Computed values

PBEsol gives Pd3Pt2Ni3 (R3m, no. 160) (magnetic ordering: ferromagnetic) a density of states within about 0.4 eV of the Fermi level of 1.478 states/eV per atom, a spin polarisation near the Fermi level of -43.02 % and a largest spin moment on one atom of 0.817 μB.

rev-vdW-DF2 predicts that TaPt4SSe9 (P3m1, no. 156) has a density of states within about 0.4 eV of the Fermi level of 0.342 states/eV per atom.

rev-vdW-DF2 predicts that TiRu5CoAl5 (I-4m2, no. 119) has a density of states within about 0.4 eV of the Fermi level of 0.687 states/eV per atom.

HSE06 predicts that Co3RuNi4Si4 (Pm, no. 6) (remark: doubtful: the cells may be in different spin or electronic states, so their differences needn't come from the stated change) has a density of states within about 0.4 eV of the Fermi level of 0.239 states/eV per atom.

BEEF-vdW predicts that BeCu2SiSe4 (Amm2, no. 38) has a density of states within about 0.4 eV of the Fermi level of 0.244 states/eV per atom and an energy relative to the I-42m order of 35.75 meV/atom.

r2SCAN predicts that Cu6BiSbSe8 (Amm2, no. 38) (remark: doubtful: the average over energy may be far from the value at the Fermi level itself, and can even change the other way) has a density of states within about 0.4 eV of the Fermi level of 0.547 states/eV per atom.

r2SCAN predicts that Ti2NiF9 (P-3m1, no. 164) has a density of states within about 0.4 eV of the Fermi level of 0.296 states/eV per atom, a spin polarisation near the Fermi level of 90.83 % and a largest spin moment on one atom of 1.775 μB.

r2SCAN predicts that Fe4Co8Al3Si (Pm-3m, no. 221) has a density of states within about 0.4 eV of the Fermi level of 0.260 states/eV per atom, a spin polarisation near the Fermi level of 43.34 % and a largest spin moment on one atom of 2.957 μB.

rMS-RPBEl gives Ag2GaO4 (I41/a) (remark: doubtful: the average over energy may be far from the value at the Fermi level itself, and can even change the other way) a density of states within about 0.4 eV of the Fermi level of 0.491 states/eV per atom.

rev-vdW-DF2 predicts that 4Hb-tantalum disulfide (P6_3/mmc, no. 194) (uniaxial strain ∥ [1-100]: +1.5%) has a density of states within about 0.4 eV of the Fermi level of 0.533 states/eV per atom, an energy relative to the unstrained cell of 2.258 meV/atom and a uniaxial stress, positive in tension of 2.570 GPa.

HSEsol gives Ta2TiNb12 (I4/m, no. 87) (uniaxial strain ∥ [001]: -1.5%) a density of states within about 0.4 eV of the Fermi level of 1.190 states/eV per atom.

AM05 gives SrCu4Sn2 (I4/mcm, no. 140) (+2.4% (001) biaxial strain, out-of-plane dimension fixed) a density of states within about 0.4 eV of the Fermi level of 0.308 states/eV per atom.

r2SCAN gives Fe2CoNi8 (C2/m, no. 12) a density of states within about 0.4 eV of the Fermi level of 0.795 states/eV per atom, a spin polarisation near the Fermi level of -64.24 % and a largest spin moment on one atom of 3.004 μB.

r²SCAN+SOC predicts that Y4SnPTe2 (Cmmm, no. 65) (ordering with P2/m symmetry, 62% of pairs unlike) has a density of states within about 0.4 eV of the Fermi level of 0.330 states/eV per atom.

PBEsol predicts that Ti3P (I-4, no. 82) has a density of states within about 0.4 eV of the Fermi level of 0.899 states/eV per atom.

LAK gives Ti3NbAl12 (Im-3m) a density of states within about 0.4 eV of the Fermi level of 0.526 states/eV per atom.

HSE06 predicts that CoRu2Ni3Si6 (P4mm) has a density of states within about 0.4 eV of the Fermi level of 0.220 states/eV per atom.

HSE06 gives LiNbIrAl (P-42m) (-0.8% biaxial strain in the (100) plane) a density of states within about 0.4 eV of the Fermi level of 0.114 states/eV per atom, an energy relative to the unstrained cell of 1.621 meV/atom and a mean in-plane stress, positive in tension of -2.240 GPa.

LAK predicts that W4VB6 (Cmmm) has a density of states within about 0.4 eV of the Fermi level of 0.350 states/eV per atom.

r2SCAN gives LiZrCoSi (P-43m, no. 215) a density of states within about 0.4 eV of the Fermi level of 0.298 states/eV per atom, a spin polarisation near the Fermi level of 1.78 %, a largest spin moment on one atom of 1.460 μB and an energy relative to the F-43m order of 167.6 meV/atom.

r2SCAN predicts that Au7Pd2In2 (C2/m, no. 12) has a density of states within about 0.4 eV of the Fermi level of 0.366 states/eV per atom.

HSE12s gives HfFe2Pd9 (P4/mmm, no. 123) a density of states within about 0.4 eV of the Fermi level of 0.300 states/eV per atom, a spin polarisation near the Fermi level of -18.87 % and a largest spin moment on one atom of 4.073 μB.

r2SCAN gives Ba3FeSn2O9 (P-3m1, no. 164) (uniaxial strain ∥ [11-20]: -1.6%) a density of states within about 0.4 eV of the Fermi level of 0.098 states/eV per atom, a spin polarisation near the Fermi level of 80.30 %, a largest spin moment on one atom of 3.487 μB, an energy relative to the unstrained cell of 2.330 meV/atom and a uniaxial stress, positive in tension of -3.201 GPa.

HSE12s gives RuAu7 (I4/mmm, no. 139) a density of states within about 0.4 eV of the Fermi level of 0.391 states/eV per atom and a largest spin moment on one atom of 2.228 μB.